At the r2SCAN-D4//ωB97X-D3(BJ) level, the gas-phase protolysis Ti(N(CH3)2)2Cl2 + N2H4 → Ti(N(CH3)2)2(NH2NH)Cl + HCl (remark: the same calculation in ωB97M-V missed its lab check on activation energies; DFT didn't confirm the whole path) shows a transition-state enthalpy at 298 K (relative to the separated reactants, singlet path, step 1 of 2) of 1.9 kJ/mol. At the PW6B95-D3(BJ)//ωB97X-D3(BJ) level, the bimolecular gas-phase insertion step GeH2 + WO2Cl2 → WO2(GeH2Cl)Cl (remark: the same calculation in ωB97M-V missed its lab check on activation energies) shows a transition-state enthalpy at 298 K (relative to the separated reactants, singlet path, step 2 of 2) of -125.2 kJ/mol. At the PW6B95-D3(BJ)//ωB97X-D3(BJ) level, the gas-phase ligand exchange Pt(MeCp)(CH3)3 + Al(C2H5)3 → Pt(C2H5)(MeCp)(CH3)2 + Al(C2H5)2(CH3) (remark: not checked against measurements; a run didn't converge; a lower saddle may exist) shows a transition-state enthalpy at 298 K (relative to the separated reactants, singlet path, step 2 of 2) of 47.6 kJ/mol. According to ωB97M-V//ωB97X-D3(BJ), the gas-phase reaction CoCp(CO)2 + SiF(OSiH3)3 → CoF(CO)2 + Si(OSiH3)3(cyclo[CHCHCHCHCH]) (second reactant: a molecular model of a fluoride; surface modeled: silica) (remark: not checked against measurements; another of the model's groups binds in the highest saddle, which may lie too low) has a transition-state enthalpy at 298 K (relative to the separated reactants, triplet path, step 2 of 2) of 126.4 kJ/mol. According to PW6B95-D3(BJ)//ωB97X-D3(BJ), the gas-phase ligand exchange Rh(EtCp)(cod) + AlCl3 → Rh(cod)Cl + Al(EtCp)Cl2 (cod: 1,5-cyclooctadiene) (remark: not checked against measurements) has a transition-state enthalpy at 298 K (relative to the separated reactants, singlet path, step 1 of 2) of -21.5 kJ/mol. At the PBE0-D3(BJ)//ωB97X-D3(BJ) level, the gas-phase insertion CuI + SiF2 → Cu(SiF2I) (remark: the same calculation in ωB97M-V missed its lab check on activation energies; part of the path wasn't followed, so the barrier may be higher) shows a transition-state enthalpy at 298 K (relative to the separated reactants, singlet path) of -102.5 kJ/mol. According to PBE0-D3(BJ)//ωB97X-D3(BJ), the gas-phase reaction between WO2Cl2 and HCOOH yielding the addition product WO(HCOO)(OH)Cl2 (remark: not checked against measurements; part of the path wasn't followed, so the barrier may be higher) has a transition-state enthalpy at 298 K (relative to the separated reactants, singlet path, step 1 of 2) of -36.1 kJ/mol. At the ωB97M-V//ωB97X-D3(BJ) level, the gas-phase ligand exchange MoH(O)2Br + AlH3 → MoH2(O)2 + AlH2Br (remark: not checked against measurements) shows a transition-state enthalpy at 298 K (relative to the separated reactants, singlet path, step 1 of 2) of -94.6 kJ/mol. According to PBE0-D3(BJ)//ωB97X-D3(BJ), the gas-phase abstraction pathway from MoO2Cl2 + GeH3 to MoO2Cl + GeH3Cl (remark: the same calculation in ωB97M-V missed its lab check on activation energies; the saddle lies below the separated products; part of the path wasn't followed, so the barrier may be higher) has a transition-state enthalpy at 298 K (relative to the separated reactants, doublet path) of -18.4 kJ/mol. According to r2SCAN-D4//ωB97X-D3(BJ), the metathesis reaction TiI4 + In(CH3)3 → Ti(CH3)I3 + In(CH3)2I in the gas phase (remark: not checked against measurements; part of the path wasn't followed, so the barrier may be higher) has a transition-state enthalpy at 298 K (relative to the separated reactants, singlet path) of 11.0 kJ/mol. At the PBE0-D3(BJ)//ωB97X-D3(BJ) level, the gas-phase ligand exchange Ir(Me-amd)(CO)2 + AlCl3 → IrCl(CO)2 + Al(Me-amd)Cl2 (Me-amd: N,N'-dimethylacetamidinate) (remark: not checked against measurements) shows a transition-state enthalpy at 298 K (relative to the separated reactants, singlet path, step 1 of 2) of -119.8 kJ/mol. At the PBE0-D3(BJ)//ωB97X-D3(BJ) level, the gas-phase ligand exchange PtH(MeCp)(CH3)2 + AlH3 → PtH2(MeCp)(CH3) + AlH2(CH3) (remark: not checked against measurements) shows a transition-state enthalpy at 298 K (relative to the separated reactants, singlet path, step 1 of 2) of 16.2 kJ/mol.